Task: estimate the LAK with a full core hole on r2SCAN geometries result for an O atom (neighbours Ga at 1.87 Å (which has 4 O), In at 2.09 Å (5 O), In at 2.10 Å (4 O); 2.35 Å from the defect) at an O vacancy (charge 0; the missing O was bonded to 3 In; nearest metals In at 1.7 Å, In at 2.1 Å, In at 2.1 Å, In at 3.1 Å and In at 3.6 Å) in amorphous In-Ga-Zn oxide (In:Ga:Zn = 10:1:1) (1 eV broadening, energy scale calibrated to ZnO's measured peak) (remark: not checked against measurements; a learned potential made the glass).
Answer: height of the only peak in the O K-edge absorption cross-section 0.96 Mb

Q: What does r2SCAN with half a core hole give for an O atom (neighbours In at 2.10 Å (which has 4 O), Zn at 2.14 Å (5 O), In at 2.16 Å (5 O), Zn at 2.24 Å (5 O)) in amorphous In-Ga-Zn oxide (In:Ga:Zn = 5:1:6) (defect-free, quenched sample 2, 1 eV broadening, energy scale calibrated to ZnO's measured peak) (remark: not checked against measurements; a learned potential made the glass)?
A: The O K-edge absorption intensity at the top of peak 1 of 3 (as a cross section) is 1.02 Mb, the X-ray absorption cross-section σ at the 2nd of 3 O K-edge peaks is 1.01 Mb and the O K-edge XANES peak cross-section (peak 3 of 3) is 0.97 Mb.

Task: estimate the r2SCAN with half a core hole result for an O atom (neighbours Zn at 2.06 Å (which has 4 O), In at 2.14 Å (6 O), In at 2.15 Å (6 O), In at 2.20 Å (5 O)) in amorphous phase of In-Ga-Zn-O with 4:2:3 cation stoichiometry (non-defective cell, melt-quench realization 1, spectrum broadened by 1 eV, photon energies calibrated using the experimental ZnO peak) (remark: not checked against measurements; a learned potential made the glass).
Answer: O K-edge absorption intensity at the top of peak 1 of 5 (as a cross section) 1.21 Mb, X-ray absorption cross-section σ at the 2nd of 5 O K-edge peaks 0.86 Mb, O K-edge XANES peak cross-section (peak 3 of 5) 0.97 Mb, O K-edge NEXAFS peak height (absolute cross section, 4th of 5 peaks) 0.64 Mb and O K-edge NEXAFS peak height (absolute cross section, 5th of 5 peaks) 0.55 Mb

Task: estimate the r2SCAN with half a core hole result for an O atom (neighbours Ga at 1.92 Å (which has 4 O), Zn at 1.99 Å (4 O), Ga at 2.06 Å (3 O), In at 2.39 Å (6 O); 3.6 Å from the defect) at an O vacancy (charge 0; the missing O was bonded to 3 Ga; nearest metals Ga at 1.6 Å, Ga at 1.8 Å, Ga at 2.4 Å, Zn at 2.7 Å and Ga at 3.5 Å) in amorphous phase of In-Ga-Zn-O with 1:2:1 cation stoichiometry (smeared by 1 eV, energy axis anchored to the peak position measured for ZnO) (remark: not checked against measurements; a learned potential made the glass).
Answer: O K-edge absorption intensity at the top of peak 1 of 2 (as a cross section) 1.41 Mb and X-ray absorption cross-section σ at the 2nd of 2 O K-edge peaks 1.21 Mb

Task: estimate the LAK with a full core hole on r2SCAN geometries result for an O atom (neighbours Ga at 1.83 Å (which has 5 O), Ga at 1.83 Å (5 O), Ga at 1.95 Å (5 O)) in am-Ga$_{2}$O$_{3}$ (non-defective cell, melt-quench realization 1, spectrum broadened by 1 eV, photon energies calibrated using the experimental ZnO peak) (remark: not checked against measurements; a learned potential made the glass).
Answer: O K-edge absorption intensity at the top of peak 1 of 4 (as a cross section) 1.19 Mb, X-ray absorption cross-section σ at the 2nd of 4 O K-edge peaks 0.71 Mb, O K-edge XANES peak cross-section (peak 3 of 4) 0.71 Mb and O K-edge NEXAFS peak height (absolute cross section, 4th of 4 peaks) 0.51 Mb

Task: estimate the LAK with a full core hole on r2SCAN geometries result for an O atom (neighbours Ga at 1.92 Å (which has 5 O), Ga at 2.05 Å (5 O), In at 2.40 Å (7 O), In at 2.44 Å (6 O)) in amorphous phase of In-Ga-Zn-O with 2:1:2 cation stoichiometry (non-defective cell, melt-quench realization 1, spectrum broadened by 1 eV, photon energies calibrated using the experimental ZnO peak) (remark: not checked against measurements; a learned potential made the glass).
Answer: O K-edge absorption intensity at the top of peak 1 of 2 (as a cross section) 1.13 Mb and X-ray absorption cross-section σ at the 2nd of 2 O K-edge peaks 0.88 Mb

Task: estimate the r2SCAN with a full core hole result for an O atom (neighbours Zn at 1.96 Å (which has 4 O), In at 2.07 Å (5 O), In at 2.08 Å (5 O)) in amorphous phase of In-Ga-Zn-O with 1:1:4 cation stoichiometry (non-defective cell, melt-quench realization 4, spectrum broadened by 1 eV, photon energies calibrated using the experimental ZnO peak) (remark: not checked against measurements; a learned potential made the glass).
Answer: O K-edge absorption intensity at the top of peak 1 of 4 (as a cross section) 0.76 Mb, X-ray absorption cross-section σ at the 2nd of 4 O K-edge peaks 0.98 Mb, O K-edge XANES peak cross-section (peak 3 of 4) 0.51 Mb and O K-edge NEXAFS peak height (absolute cross section, 4th of 4 peaks) 0.39 Mb

Task: estimate the LAK with a full core hole on r2SCAN geometries result for an O atom (of a hydroxyl; neighbours Ga at 1.81 Å (which has 4 O), Zn at 1.96 Å (4 O); H at 1.034 Å; 1.03 Å from the defect) at interstitial H (charge +1; as a hydroxyl; nearest metals Ga at 2.2 Å, Zn at 2.3 Å, Zn at 2.4 Å, In at 3.1 Å and Ga at 3.1 Å) in amorphous InGaZnO4 of low density (4.75 g/cm³) (1 eV broadening, energy scale calibrated to ZnO's measured peak) (remark: not checked against measurements; a learned potential made the glass; includes a lasting rearrangement of the glass).
Answer: O K-edge absorption intensity at the top of peak 1 of 3 (as a cross section) 0.99 Mb, X-ray absorption cross-section σ at the 2nd of 3 O K-edge peaks 0.92 Mb and O K-edge XANES peak cross-section (peak 3 of 3) 1.12 Mb

Q: What does LAK with a full core hole on r2SCAN geometries give for an O atom (neighbours Ga at 1.91 Å (which has 4 O), In at 2.18 Å (5 O), In at 2.29 Å (6 O), In at 2.36 Å (6 O); 3.76 Å from the defect) at an O vacancy (charge +2; the missing O was bonded to 2 In and 2 Ga; nearest metals In at 2.2 Å, Ga at 2.4 Å, In at 2.5 Å, Ga at 2.6 Å and Ga at 3.4 Å) in amorphous oxide of In and Ga in the atomic ratio 3:1 (smeared by 1 eV, energy axis anchored to the peak position measured for ZnO) (remark: not checked against measurements; a learned potential made the glass; includes a lasting rearrangement of the glass)?
A: The O K-edge absorption intensity at the top of peak 1 of 3 (as a cross section) is 1.35 Mb, the X-ray absorption cross-section σ at the 2nd of 3 O K-edge peaks is 0.71 Mb and the O K-edge XANES peak cross-section (peak 3 of 3) is 0.46 Mb.

Q: What does r2SCAN with a full core hole give for an O atom (neighbours In at 2.05 Å (which has 5 O), In at 2.14 Å (6 O), In at 2.20 Å (6 O)) in amorphous phase of In-Ga-Zn-O with 2:1:1 cation stoichiometry (non-defective cell, melt-quench realization 1, spectrum broadened by 1 eV, photon energies calibrated using the experimental ZnO peak) (remark: not checked against measurements; a learned potential made the glass)?
A: The O K-edge absorption intensity at the top of peak 1 of 3 (as a cross section) is 1.18 Mb, the X-ray absorption cross-section σ at the 2nd of 3 O K-edge peaks is 0.66 Mb and the O K-edge XANES peak cross-section (peak 3 of 3) is 0.39 Mb.

Task: estimate the r2SCAN with a full core hole result for an O atom (neighbours Ga at 1.83 Å (which has 4 O), Ga at 1.83 Å (4 O), In at 2.11 Å (6 O)) in amorphous oxide of In and Ga in the atomic ratio 1:1 (non-defective cell, melt-quench realization 1, spectrum broadened by 1 eV, photon energies calibrated using the experimental ZnO peak) (remark: not checked against measurements; a learned potential made the glass).
Answer: O K-edge absorption intensity at the top of peak 1 of 2 (as a cross section) 1.62 Mb and X-ray absorption cross-section σ at the 2nd of 2 O K-edge peaks 0.77 Mb

Task: estimate the r2SCAN with half a core hole result for an O atom (neighbours Zn at 1.90 Å (which has 5 O), In at 2.02 Å (5 O), In at 2.14 Å (6 O)) in amorphous phase of In-Ga-Zn-O with 5:1:3 cation stoichiometry (non-defective cell, melt-quench realization 4, spectrum broadened by 1 eV, photon energies calibrated using the experimental ZnO peak) (remark: not checked against measurements; a learned potential made the glass).
Answer: O K-edge absorption intensity at the top of peak 1 of 5 (as a cross section) 0.49 Mb, X-ray absorption cross-section σ at the 2nd of 5 O K-edge peaks 0.76 Mb, O K-edge XANES peak cross-section (peak 3 of 5) 0.86 Mb, O K-edge NEXAFS peak height (absolute cross section, 4th of 5 peaks) 0.81 Mb and O K-edge NEXAFS peak height (absolute cross section, 5th of 5 peaks) 0.52 Mb

Q: What does r2SCAN with a full core hole give for an O atom (neighbours Ga at 1.79 Å (which has 4 O), Ga at 1.82 Å (4 O), Zn at 2.34 Å (5 O)) in amorphous phase of In-Ga-Zn-O with 1:3:6 cation stoichiometry (non-defective cell, melt-quench realization 2, spectrum broadened by 1 eV, photon energies calibrated using the experimental ZnO peak) (remark: not checked against measurements; a learned potential made the glass)?
A: The O K-edge absorption intensity at the top of peak 1 of 3 (as a cross section) is 0.96 Mb, the X-ray absorption cross-section σ at the 2nd of 3 O K-edge peaks is 0.63 Mb and the O K-edge XANES peak cross-section (peak 3 of 3) is 0.46 Mb.

Q: What does r2SCAN with a full core hole give for the mean spectrum of 8 random O atoms in amorphous phase of In-Ga-Zn-O with 2:2:1 cation stoichiometry (non-defective cell, melt-quench realization 1, spectrum broadened by 1 eV, photon energies calibrated using the experimental ZnO peak) (remark: not checked against measurements; a learned potential made the glass)?
A: The O K-edge absorption intensity at the top of peak 1 of 2 (as a cross section) is 1.00 Mb and the X-ray absorption cross-section σ at the 2nd of 2 O K-edge peaks is 0.89 Mb.

Q: What does r2SCAN with a full core hole give for the mean spectrum of 8 random O atoms in am-In$_{2}$O$_{3}$ (non-defective cell, melt-quench realization 2, spectrum broadened by 1 eV, photon energies calibrated using the experimental ZnO peak) (remark: not checked against measurements; a learned potential made the glass)?
A: The O K-edge absorption intensity at the top of peak 1 of 2 (as a cross section) is 0.92 Mb and the X-ray absorption cross-section σ at the 2nd of 2 O K-edge peaks is 0.78 Mb.

Q: What does LAK with a full core hole on r2SCAN geometries give for an O atom (neighbours Zn at 2.01 Å (which has 4 O), In at 2.07 Å (4 O), In at 2.20 Å (6 O); 2.69 Å from the defect) at an O vacancy (charge +2; the missing O was bonded to 2 In and 2 Zn; nearest metals Zn at 2.1 Å, In at 2.3 Å, In at 2.5 Å, Zn at 3.0 Å and Zn at 3.1 Å) in amorphous oxide of In and Zn in the atomic ratio 1:1 (smeared by 1 eV, energy axis anchored to the peak position measured for ZnO) (remark: not checked against measurements; a learned potential made the glass)?
A: The O K-edge absorption intensity at the top of peak 1 of 3 (as a cross section) is 0.89 Mb, the X-ray absorption cross-section σ at the 2nd of 3 O K-edge peaks is 0.75 Mb and the O K-edge XANES peak cross-section (peak 3 of 3) is 0.36 Mb.